Calculated properties

When the (110) surface of Ti2NbMo2 in I4/mmm is calculated with the study of adsorption in HSE06 (starting from r²SCAN's structures), the E<sub>ad</sub> of O using HSE06 is -2.672 eV.